Simulation summary

At the GGA-PBEsol level, Ba2Sn2Hf3ZrO12 [Cm] shows a formation energy referenced to the Pmm2 phases of BaSnZr₂O₆ and BaSnHf₂O₆ of 0.392 meV per atom.

According to r²SCAN, the β′-AgCd(1 1 0) surface (7.0 Å film) (remark: doubtful) has a density of states N(E) averaged over approximately EF ± 0.2 eV of 0.351 states/eV per atom.

At the r²SCAN level, the SiGeN₂O(1 0 0) surface [P2₁, monoclinic] (19.1 Å film) shows a valence band maximum below the vacuum level of 7.00 eV.

According to GGA-PBEsol, a (111)-oriented slab of Ag₃Au (about 9 Å thick, with Sb for the outermost Au) has a mean nearest-neighbour distance of 2.855 Å, an out-of-plane distance between the outermost atoms of 7.652 Å and a nearest-neighbour distance from a substitution site to the rest of the slab of 2.885 Å.